formula & symmetry & functional & result \\
\hline
Ba2Ag2ZnO2Se2 & I4/mmm & DFT-r2SCAN & unsigned quadrupole coupling constant (QCC) of O 5.01 MHz; O NQR frequency ν$_{NQR}$ (highest line) 1.46 MHz; V$_{zz}$ at the Se nucleus 13.1 ×10²¹ V/m²; selenium electric field gradient (EFG) asymmetry parameter 0.00 \\
Nb-Mn-Rh compound NbMnRh6 & P4/mmm, #123 & DFT-r2SCAN & unsigned quadrupole coupling constant (QCC) of Mn 2.56 MHz; Mn NQR frequency ν$_{NQR}$ (highest line) 0.768 MHz \\
CaIr2Ge2 & I4/mmm & DFT-r2SCAN & unsigned quadrupole coupling constant (QCC) of Ge 18.1 MHz; Ge NQR frequency ν$_{NQR}$ (highest line) 3.02 MHz \\
RbNaPtS$_2$ & No. 36 & DFT-r2SCAN & unsigned quadrupole coupling constant (QCC) of Na 1.68 MHz; Na NQR frequency ν$_{NQR}$ (highest line) 0.838 MHz \\
GdCuPb & No. 186 & DFT-r2SCAN & unsigned quadrupole coupling constant (QCC) of Cu 1.11 MHz; Cu NQR frequency ν$_{NQR}$ (highest line) 0.569 MHz; V$_{zz}$ at the Pb nucleus 16.5 ×10²¹ V/m²; lead electric field gradient (EFG) asymmetry parameter 0.02 \\
Ca$_2$LaCu$_4$Ga$_2$ & No. 12 & DFT-r2SCAN & unsigned quadrupole coupling constant (QCC) of La 54.2 MHz; La NQR frequency ν$_{NQR}$ (highest line) 11.2 MHz; V$_{zz}$ at the Ga nucleus 3.77 ×10²¹ V/m²; gallium electric field gradient (EFG) asymmetry parameter 0.43; unsigned quadrupole coupling constant (QCC) of Ga 15.6 MHz; Ga NQR frequency ν$_{NQR}$ (highest line) 8.02 MHz \\
Am$_2$GeMoO$_8$ & No. 82 & DFT-r2SCAN & unsigned quadrupole coupling constant (QCC) of Mo 5.25 MHz; Mo NQR frequency ν$_{NQR}$ (highest line) 1.57 MHz \\
La$_2$Rh$_4$Ga$_3$Ge & No. 115 & DFT-r2SCAN & unsigned quadrupole coupling constant (QCC) of Ge 15.7 MHz; Ge NQR frequency ν$_{NQR}$ (highest line) 2.61 MHz \\
Ti$_2$Cu$_3$Al & No. 194 & DFT-r2SCAN & unsigned quadrupole coupling constant (QCC) of Cu 4.73 MHz; Cu NQR frequency ν$_{NQR}$ (highest line) 2.43 MHz; V$_{zz}$ at the Al nucleus 0.11 ×10²¹ V/m²; aluminum electric field gradient (EFG) asymmetry parameter 0.00; unsigned quadrupole coupling constant (QCC) of Al 0.376 MHz; Al NQR frequency ν$_{NQR}$ (highest line) 0.113 MHz \\
MgIn & No. 166 & DFT-r2SCAN & unsigned quadrupole coupling constant (QCC) of In 266 MHz; In NQR frequency ν$_{NQR}$ (highest line) 44.3 MHz \\
MnNiRh6 & P4/mmm & DFT-r2SCAN & unsigned quadrupole coupling constant (QCC) of Ni 2.20 MHz; Ni NQR frequency ν$_{NQR}$ (highest line) 1.10 MHz \\
PdCuGa & No. 12 & DFT-r2SCAN & unsigned quadrupole coupling constant (QCC) of Cu 9.21 MHz; Cu NQR frequency ν$_{NQR}$ (highest line) 4.61 MHz; V$_{zz}$ at the Ga nucleus 5.78 ×10²¹ V/m²; gallium electric field gradient (EFG) asymmetry parameter 0.49; unsigned quadrupole coupling constant (QCC) of Ga 23.9 MHz; Ga NQR frequency ν$_{NQR}$ (highest line) 12.4 MHz \\
Pd$_2$PtCu & No. 65 & DFT-r2SCAN & unsigned quadrupole coupling constant (QCC) of Cu 6.07 MHz; Cu NQR frequency ν$_{NQR}$ (highest line) 3.23 MHz \\
La2Cu2Al3 & C2/m & DFT-r2SCAN & unsigned quadrupole coupling constant (QCC) of Cu 8.22 MHz; Cu NQR frequency ν$_{NQR}$ (highest line) 4.13 MHz \\
BaNiSn$_2$Ge & No. 107 & DFT-r2SCAN & unsigned quadrupole coupling constant (QCC) of Ni 6.03 MHz; Ni NQR frequency ν$_{NQR}$ (highest line) 3.02 MHz; V$_{zz}$ at the Sn nucleus 20.3 ×10²¹ V/m²; tin electric field gradient (EFG) asymmetry parameter 0.02; V$_{zz}$ at the Ge nucleus -5.92 ×10²¹ V/m²; germanium electric field gradient (EFG) asymmetry parameter 0.00 \\
MoPdPt & No. 59 & DFT-r2SCAN & unsigned quadrupole coupling constant (QCC) of Pd 53.5 MHz; Pd NQR frequency ν$_{NQR}$ (highest line) 15.2 MHz \\